Simulation summary

Q: What does HISS give for an N vacancy with added F near the interface of SiO2 on GaN(1-100) (0.5 Å into the GaN from interface 1) (remark: one site in one model; includes a wider rearrangement of the stack; the carrier is trapped on other atoms nearby; not checked against measurements)?
A: The binding energy (positive if bound) relative to a free F atom (charge 0 before and after) is 5.35 eV.

Q: What does r²SCAN on r²SCAN+rVV10 geometries give for a surface O atom (bonded to 2 Hf; accepting an H bond from N; 1.3 Å below the adsorbate-free surface's top heavy atom) beside reacted Al(NMe2)3 (turned into C6H19AlN3 (with H from the slab, on Hf and O)) on a-HfO₂ with OH coverage of 6.7 nm⁻² (coverage 0.84 × 10¹⁴ cm⁻²) (remark: one small patch, and a learned potential made the glass; other products may be lower)?
A: The Bader charge of O (ground state) is -1.28 e and the Bader charge of O (with the core hole, counting its charge) is -0.77 e.

Task: estimate the PBEsol ΔSCF on r²SCAN+rVV10 geometries result for a surface Ga atom (bonded to 3 N, and to O of the adsorbate; 0.1 Å below the adsorbate-free surface's top heavy atom) beside intact adsorbed MeOH on clean GaN(10-10) (coverage 1.01 × 10¹⁴ cm⁻²) (remark: its lab check passed, but had no case like this; its calibration, in a metal, may not carry over; at best metastable, as a reacted form is lower).
Answer: core-level Ga 2p3/2 binding energy (from the vacuum level of the adsorbate-free surface, calibrated to one measured line) 1121.97 eV

Task: estimate the r2SCAN result for Mg on Si's site next to a vacancy of Si in 4H-SiC (P63mc) (on the hexagonal site of Si and the quasi-cubic site of Si, net spin 2 μB at charge -2 and 3 μB at charge -3) (remark: the same atoms are lower as another defect; the spin is unsure; may be a broken-symmetry spin state; the pair isn't bound at some charges; this method missed its lab check).
Answer: transition level above valence band (-2/-3) 1.77 eV and transition level below conduction band (-2/-3) 0.84 eV

Task: estimate the HISS result for Cd_Ge in rutile GeO₂ (overall spin moment 2 μB when the defect charge is 0, 1 μB when it is -1) (remark: such values missed their lab check).
Answer: vertical emission energy if radiative (electron capture at charge 0) 3.17 eV, vertical photoionization energy (electron release from charge -1) 4.71 eV, vertical emission energy if radiative (hole capture at charge -1) 0.32 eV and vertical photoionization energy (hole release from charge 0) 1.87 eV

Task: estimate the r2SCAN result for (Ba, W)-codoped t-ZrO₂ (P42/nmc) with dopants on 3.12% and 3.12% of cation sites, respectively (fully relaxed, single Zr₃₀BaWO₆₄ SQS) (remark: not checked against measurements; the tetragonal cell is distorted, and is tetragonal only on average).
Answer: mean optical permittivity 5.03

Task: estimate the harmonic transition-state theory on optB88-vdW//rev-vdW-DF2 result for the Rh(100) surface step *Rh(acac)2 → *Rh(CH₃C(O)CHC(CH₂)O)(acac) + *H (acac: acetylacetonate) (remark: the same calculation in rev-vdW-DF2 missed its lab check on barriers).
Answer: log10 of the forward rate constant in s⁻¹ (200 °C) 9.8, log10 of the forward rate constant in s⁻¹ (300 °C) 10.3, log10 of the forward rate constant in s⁻¹ (400 °C) 10.6 and log10 of the backward rate constant in s⁻¹ (300 °C, per site at unit coverages) 6.6

Q: What does HSE06 give for an In vacancy near the interface of pseudomorphic In₀.₅Ga₀.₅As on InP(001) (2.2 Å into the In₀.₅Ga₀.₅As from interface 1, site bonded to 4 As) (remark: one site in one model; one charge is only metastable; the defect moves or rebonds away from this site; not converged with the cell's size; this method missed its lab check)?
A: The vertical level above valence band of In0.5Ga0.5As (charge +1 to 0) is 1.14 eV, the relaxation energy after the vertical transition (charge +1 to 0) is 0.41 eV, the vertical level above valence band of In0.5Ga0.5As (charge 0 to +1) is 0.32 eV, the relaxation energy after the vertical transition (charge 0 to +1) is 0.42 eV and the mass-weighted displacement ΔQ between the charge states (+1/0) is 5.7 amu^½ Å.